{"formula": "RhSc6Te2", "sg": "P-62m", "xc": "r2SCAN+rVV10", "remark": "the magnetic order is undecided", "magnetic moment per atom [μB per atom]": 0.10}
{"formula": "Ag6GeO8Se", "sg": "I4_1/amd", "xc": "DFT (r2SCAN)", "magnetic moment per atom [μB per atom]": 0.00}
{"formula": "Y4TeS2", "sg": "Cmcm", "xc": "DFT (r2SCAN)", "magnetic moment per atom [μB per atom]": 0.00}
{"formula": "MnFeSn4", "sg": "I422", "xc": "DFT (r2SCAN)", "magnetic moment per atom [μB per atom]": 0.00}
{"formula": "LaFe2Ge2", "sg": "I4/mmm", "xc": "DFT-PBEsol", "magnetic moment per atom [μB per atom]": 0.00}
{"formula": "Sc3PN", "sg": "Pnma", "xc": "DFT (r2SCAN)", "remark": "the magnetic order is undecided", "magnetic moment per atom [μB per atom]": 0.17}
{"formula": "InCu2La2", "sg": "P4/mbm", "xc": "DFT-PBEsol", "magnetic moment per atom [μB per atom]": 0.00}
{"formula": "Sn12CuSi16P3", "sg": "P1", "xc": "DFT (r2SCAN)", "magnetic moment per atom [μB per atom]": 0.00}